Within r²SCAN, B2 LaHg ((001) biaxial strain, ε = -1.5%) (remark: without LO-TO splitting) is found to have a maximum zone-center phonon frequency (no LO-TO splitting) of 76 cm-1.

Within GGA-PBEsol, ordered In<sub>0.5</sub>Al<sub>0.5</sub>Bi in R-3m (remark: without LO-TO splitting) is found to have a maximum zone-center phonon frequency (no LO-TO splitting) of 186 cm-1.

Sr<sub>2</sub>ZrOsO<sub>6</sub> in P4/mmm was studied in MACE-MPA-0 (machine-learned potential) (remark: without LO-TO splitting), where its maximum zone-center phonon frequency (no LO-TO splitting) equals 729 cm-1.

Within PET-OMat-S (machine-learned potential), NaAg<sub>4</sub>Sb<sub>2</sub> in R-3m (remark: without LO-TO splitting) is found to have a maximum zone-center phonon frequency (no LO-TO splitting) of 141 cm-1.

Within DFT-LDA, Hg2AsBr in R3m (constrained to the Hg2AsI lattice) (remark: without LO-TO splitting) is found to have a maximum zone-center phonon frequency (no LO-TO splitting) of 192 cm-1.

Within SevenNet-0+D3(BJ) (machine-learned potential), ordered Hf<sub>0.5</sub>Zr<sub>0.5</sub>I<sub>4</sub> in P2 (remark: without LO-TO splitting) is found to have a maximum zone-center phonon frequency (no LO-TO splitting) of 169 cm-1.

hexagonal close-packed ruthenium was studied in GFN1-xTB (tight binding) (remark: without LO-TO splitting), where its maximum zone-center phonon frequency (no LO-TO splitting) equals 200 cm-1.

Within PET-MAD-S 1.6 (machine-learned potential), CdSiN<sub>2</sub> in R3m ((0001) biaxial strain, ε = +0.5%) (remark: without LO-TO splitting) is found to have a maximum zone-center phonon frequency (no LO-TO splitting) of 1067 cm-1.

D022 titanium trialuminide in I4/mmm (uniaxial strain ε = -2.4% along [110]) was studied in DFT-LDA (remark: without LO-TO splitting), where its maximum zone-center phonon frequency (no LO-TO splitting) equals 395 cm-1.

Within GGA-PBEsol, Rb<sub>3</sub>BrI<sub>2</sub> in P4/mmm (in the unit cell of Cs<sub>3</sub>BrI<sub>2</sub>) (remark: without LO-TO splitting) is found to have a maximum zone-center phonon frequency (no LO-TO splitting) of 86 cm-1.

ordered Mg<sub>2</sub>Sn<sub>0.5</sub>Si<sub>0.5</sub>O<sub>4</sub> in C2/m was studied in SevenNet-0 (machine-learned potential) (remark: without LO-TO splitting), where its maximum zone-center phonon frequency (no LO-TO splitting) equals 669 cm-1.

Within PBE+D3, a 2D form of arsenic telluride (+1.6% equibiaxial in-plane strain) (remark: without LO-TO splitting) is found to have a maximum zone-center phonon frequency (no LO-TO splitting) of 202 cm-1.

Within SCC-DFTB (tight binding), Si in Ia-3 (remark: without LO-TO splitting) is found to have a maximum zone-center phonon frequency (no LO-TO splitting) of 468 cm-1. Measurements on Si (Fd-3m) find a highest zone-centre phonon of 520 cm⁻¹ (Raman scattering).

A 2D form of gallium nitride was studied in GGA-PBEsol (remark: without LO-TO splitting), where its maximum zone-center phonon frequency (no LO-TO splitting) equals 771 cm-1.

SnGeO4 in Cmmm was studied in rigid-ion Morse (force field) (remark: without LO-TO splitting), where its maximum zone-center phonon frequency (no LO-TO splitting) equals 917 cm-1.

ordered Zr<sub>0.4</sub>Hf<sub>0.6</sub>N in I4/mmm was studied in PET-OMat-S (machine-learned potential) (remark: without LO-TO splitting), where its maximum zone-center phonon frequency (no LO-TO splitting) equals 510 cm-1.

CsNaHI in P4mm was studied in GGA-PBE (remark: without LO-TO splitting), where its maximum zone-center phonon frequency (no LO-TO splitting) equals 760 cm-1.

Pb4SSe2Te in P3m1 was studied in GGA-PBEsol (remark: without LO-TO splitting), where its maximum zone-center phonon frequency (no LO-TO splitting) equals 197 cm-1.

HfZrC2 in P4/mmm (-1.5% uniaxial strain along [100]) was studied in GGA-PBE (remark: without LO-TO splitting), where its maximum zone-center phonon frequency (no LO-TO splitting) equals 548 cm-1.

Mn2Co4GaPb in R-3m was studied in MACE-MPA-0 (machine-learned potential) (remark: without LO-TO splitting), where its maximum zone-center phonon frequency (no LO-TO splitting) equals 241 cm-1.

Within PET-OMAD-S (machine-learned potential), Nb<sub>2</sub>CSi in Pmc2<sub>1</sub> (remark: without LO-TO splitting) is found to have a maximum zone-center phonon frequency (no LO-TO splitting) of 580 cm-1.

Within SevenNet-l3i5 (machine-learned potential), MnCoPd<sub>3</sub>Fe<sub>3</sub> in P-4m2 (remark: without LO-TO splitting) is found to have a maximum zone-center phonon frequency (no LO-TO splitting) of 264 cm-1.

A 2D form of TaSnS<sub>4</sub> was studied in CHGNet 0.3.0 (machine-learned potential) (remark: without LO-TO splitting), where its maximum zone-center phonon frequency (no LO-TO splitting) equals 288 cm-1.

Within r²SCAN, ordered In<sub>0.5</sub>Al<sub>1.5</sub>O<sub>3</sub> in R-3 (remark: without LO-TO splitting) is found to have a maximum zone-center phonon frequency (no LO-TO splitting) of 731 cm-1.